With hybrid DFT (HSE06), we obtain for ZnCoS2 (P-4m2) (on the lattice of ZnCoSe2) a maximum local spin moment of 2.535 Bohr magnetons.